Calculated properties

Q: What does r2SCAN+rVV10 give for a free-standing ZrO2 slab (parent phase: monoclinic P21/c, orientation: (111), cation layers: 6) (bare, defects per 49 Å²: 2 Gd on Zr and 1 V_O, dopant position: cation layer 1 (surface)) (remark: not checked against measurements; the k-mesh can miss a band edge; 4f levels left out)?
A: The ionisation potential of the dopant-side surface is 6.61 eV, the ionization energy I of the face farther from the dopants is 6.89 eV, the electron affinity of the surface near the dopants is 2.64 eV, the electron affinity (EA) at the face farther from the dopants is 2.92 eV and the theoretical E_gap (counting any surface states) is 3.97 eV.

Q: What does HSE06 at r2SCAN's lattice give for a nearest-neighbor Mg_Si–Va_C pair in 4H-silicon carbide (P63mc, no. 186) (4H polytype, charge -2, Cs symmetry, local vibrational mode: the highest of 3, mostly of atoms other than the defect's Mg, in a phonon gap) (remark: its lab check passed, but had no case like this)?
A: The harmonic vibrational frequency is 702 1/cm.